Calculated properties

BiSbSn₂O₇ in Imma by LAK (remark: doubtful: it includes the strain energy of another functional's geometry) → enthalpy of mixing ΔH_mix from the Fd-3m end members Bi₂Sn₂O₇ and Sb₂Sn₂O₇ -2.241 meV per atom